Computed values

NiZr2P2(10-10) surface in P63/mmc, 9.7 Å film by SevenNet-0 (machine-learned potential) => E_surf 1.7 J/m²